Calculated properties

With PBEsol on HSE06 geometries, we obtain for the vacancy–Zr complex (v_O–Zr_Hf) in HfO2 (space group Pca21) (charge -1, spin 1/2, on the O site with 4 Hf at a mean 2.18 Å, about C1 symmetry, nucleus: Zr with 6 O at 2.10 to 2.42 Å, part of the defect and with the most spin) (remark: not checked against measurements; the electron may be partly the host's own; the sign means little, as η is near 1) a ⁹¹Zr quadrupole coupling constant C_Q of 17.1 MHz.